First-principles data

At the PBEsol level, pašavaite (Pd₃Pb₂Te₂) (at the r2SCAN equilibrium geometry, lattice constants ordered a < c < b) shows a ballistic conductance per area (across the (001) plane) of 0.169 ×10¹⁵ S/m², a ballistic conductance per area (across the (100) plane) of 0.244 ×10¹⁵ S/m², a ballistic conductance per area (across the (010) plane) of 0.240 ×10¹⁵ S/m², a ballistic conductance per area (across the (110) plane) of 0.248 ×10¹⁵ S/m², a ballistic conductance per area (across the (101) plane) of 0.218 ×10¹⁵ S/m² and a ballistic conductance per area (across the (011) plane) of 0.217 ×10¹⁵ S/m². At the r2SCAN+rVV10//rev-vdW-DF2 level, the reaction NH* + O* → OH* + N* on Mo/N-terminated β-Mo2N(001) (remark: the same calculation in rev-vdW-DF2 missed its lab check; the barrier may be too low, as DFT didn't follow the whole path; a much lower path may exist) shows an activation barrier from the separately adsorbed reactants of 1.19 eV. At the rev-vdW-DF2 level, CH₂NC adsorbed on the Ni(111) surface shows a net Bader charge on the adsorbate of -0.29 e, a work function change on adsorption (one adsorbate per 0.85 nm²) of -0.72 eV and a highest harmonic wavenumber of the adsorbate of 3097 cm-1. According to RPBE, the Al-rich (1 1 1) antiphase boundary with displacement vector 1/2[1 -1 1] in CsCl-type RuAl (remark: not checked against measurements) has an antiphase boundary energy (at the chemical potential of elemental Al) of -0.092 J/m². According to DD-RSH-CAM, interstitial Pd in 3C-SiC in F-43m (remark: a lower state may be missing; a further charge may be stable; this method missed its lab check) has a highest stable charge of 2 e and a lowest stable charge of 0.00 e. At the PBE0-D3(BJ)/SMD//B3LYP-D4 level, the aqueous cleavage of the Si-N bond of Si(NHSiH3)2F-NHSiH3 (a cluster model of silicon nitride) by H2F3⁻ (3 further explicit waters, etchant at 1 mol/L, associative path) (remark: this method missed its lab check; ωB97M-V's Si-N barriers are far below those from measured etch rates) shows a Gibbs energy barrier at 25 °C (largest rise from the reactants or any minimum reached first) of 49.1 kJ/mol and a log10 of the Eyring rate per bond in s⁻¹ (25 °C, 1 mol/L of etchant) of 4.2. At the LDA level, tetragonal (P42/nmc) ZrO2 with Sn on 3.12% of the cation sites and uncompensated vacancies on 3.12% of the O sites (stress-free, one quasi-random Zr31SnO62 cell) (remark: the same calculation in r2SCAN+rVV10 missed its lab check) shows a mean static permittivity (at fixed strain) of 39.6, a lowest principal static permittivity (at fixed strain) of 22.3, a middle principal static permittivity (at fixed strain) of 45.9 and a highest principal static permittivity (at fixed strain) of 50.5. At the r2SCAN+rVV10 level, SO2 adsorbed on bare Si(100), with buckled dimers (p(2×2)) (coverage 0.85 per nm², intact) (remark: this method missed its lab check) shows an adsorption energy (negative if bound) of -2.85 eV. According to r2SCAN+rVV10, hexafluoroacetylacetone (enol) adsorbed on amorphous SiO2 with 4.1 OH per nm² (associative (non-dissociative) adsorption at 0.69 nm⁻²) (remark: one small patch, and a learned potential made the glass; the surface is metastable, as it has a lower form) has a deformation energy of the surface of 0.09 eV, a deformation energy of the adsorbate of 0.03 eV, an interaction energy of the deformed adsorbate and surface of -1.04 eV and a nonlocal dispersion term of the adsorption energy of -0.43 eV. At the r2SCAN+rVV10//rev-vdW-DF2 level, the reaction Rh(EtCp)* → Rh(cyclo[C(CHCH3)CHCHCHCH])* + H* on Rh(111) precovered with 4.0 N per nm² (lateral cell area: 1.01 nm²) (remark: this method puts whole depositions too far uphill; the slab's lower magnetic state isn't used) shows a reaction energy (each species adsorbed separately) of 0.29 eV. According to RPBE on rescaled r2SCAN geometries, a neutral Ta vacancy defect in TaN in P-62m (lowest-energy Ta site, referenced to elemental Ta) (remark: not checked against measurements) has a formation energy of 2.47 eV. According to harmonic transition-state theory on optB88-vdW//rev-vdW-DF2, the loss of one H atom from adsorbed BH₂OH to the Mo(321) surface, leaving BHOH* and H* (remark: the same calculation in rev-vdW-DF2 missed its lab check on barriers) has a log10 of the forward rate constant in s⁻¹ (200 °C) of 11.1, a log10 of the forward rate constant in s⁻¹ (300 °C) of 11.5, a log10 of the forward rate constant in s⁻¹ (400 °C) of 11.8, a log10 of the backward rate constant in s⁻¹ (300 °C, per site at unit coverages) of 6.2 and a log10 of the reaction probability per collision from the gas (300 °C) of 0.0.